Computed values

Crystal; Space group; System; expt.; Method; Remark; Result
hexagonal Ta4AuSiC2; No. 187; Cd substituting for Au, 1 out of 4; -; HSE06; -; density of states within about 0.4 eV of the Fermi level 0.319 states/eV per atom
Cs2VOF5; I4mm; (100) surface, 6.2 Å film; -; r2SCAN; -; "mean distance to the nearest neighbour 2.062 Å; distance between the film's outermost nuclei 5.474 Å; shortest distance between two atoms 1.625 Å"
orthorhombic Si6CGe5; No. 21; neutral Ge interstitial, pure-element reservoirs, 24-atom supercell; -; HSE06; doubtful: it includes the strain energy of another functional's geometry; defect formation energy 3.48 eV
orthorhombic NiSi (nickel monosilicide); No. 59; (010) surface, 9.8 Å thick film; -; PBEsol; -; density of states within about 0.2 eV of the Fermi level 0.357 states/eV per atom
orthorhombic In3Ga5P2Sb6; No. 25; neutral Ga-on-Sb antisite (site 3 of 6), pure-element reservoirs, 32-atom supercell; -; OFR2; doubtful: it includes the strain energy of another functional's geometry; defect formation energy 1.07 eV
monoclinic Sc6As4SeS; No. 5; -; -; PBEsol; -; energy of formation -1.59 eV/atom
cubic UGe3; No. 221; (111) surface, 7.2 Å thick film; -; mBEEF; -; density of states within about 0.2 eV of the Fermi level 1.444 states/eV per atom
rhombohedral CdHg3Se2Te2; No. 160; (11-20) surface, 8.9 Å thick film; -; PBEsol; -; surface energy 0.18 J/m2
cubic AuIn2; No. 225; Ti substituting for Au, 1 out of 8; -; PET-OMAD-S (machine-learned potential); -; substitution energy 1.69 eV
Sr4Zn3F14; P-62m; -; -; MS-B86bl; doubtful: it includes the strain energy of another functional's geometry; energy of formation -3.05 eV/atom
monoclinic Sc3AlO6; No. 12; neutral Al-on-Sc antisite (6-fold site), pure-element reservoirs, 40-atom supercell; -; PBEsol; -; defect formation energy 1.23 eV
tetragonal ScHfTi2Sb2; No. 107; -; -; r2SCAN; -; energy of formation -0.69 eV/atom
cubic BaSr2O; No. 227; neutral Sr vacancy, pure-element reservoirs, 32-atom supercell; -; SevenNet-l3i5 (machine-learned potential); -; defect formation energy -1.86 eV
La5PSe4; I4/mmm; (001) surface, 15.0 Å film; -; PBEsol; -; work function 2.41 eV
monoclinic Ag4Bi2Sb2TeSe7; No. 10; dopants on mutually distant sites; -; TPSSh; doubtful: it includes the strain energy of another functional's geometry; interaction energy of the pair (negative for attraction) 0.023 eV
AgS2; P2/c; neutral O interstitial, 24-atom cell, S-rich; -; r2SCAN+D3(BJ)-ATM; -; defect formation energy -0.79 eV
tetragonal Ti3FeRh2; No. 123; (101) surface, 8.4 Å thick film; -; r2SCAN; -; work function 3.60 eV
monoclinic As2OSeS; No. 12; -; -; r2SCAN+rVV10; -; mean electron mass 0.38 m_e
alpha-arsenic triselenide; -; Ga substituting for As (site 1 of 2), 1 out of 16; undoped As2Se3 (monoclinic, P21/c): optical gap 2.0 eV (single crystal, 10 K, direct-transition fit to absorption edge); HSE06+D3(BJ); -; "computed widest gap near the Fermi level 1.913 eV; computed gap between filled and empty levels 1.913 eV"
ZrAuIn; P-62m; (10-10) surface, 12.4 Å film; -; BEEF-vdW; -; density of states within about 0.2 eV of the Fermi level 0.863 states/eV per atom
tetragonal VRh2Ga; No. 139; (100) surface, 7.8 Å thick film; -; r2SCAN+D3(BJ)-ATM; -; net moment 0.23 μB/atom
trigonal Sn3Si11C2; No. 156; P substituting for Si (site 10 of 11), 2.27% P substitution; -; HISS; doubtful: the cells may differ in a second way, such as a distortion that only some of them made, so their differences needn't come from the stated change; density of states within about 0.4 eV of the Fermi level 0.083 states/eV per atom
tetragonal ZrTi5N6; No. 123; neutral N vacancy (site 2 of 4), pure-element reservoirs, 48-atom supercell; -; r2SCAN+SOC; doubtful: it includes the strain energy of another functional's geometry; defect formation energy 3.26 eV
monoclinic In3GaSe2S2; No. 6; neutral In-on-Ga antisite (next to 1 In and 3 S), 32-atom supercell; -; r2SCAN+D3(BJ); -; "computed widest gap near the Fermi level 1.114 eV; computed gap between filled and empty levels 1.114 eV"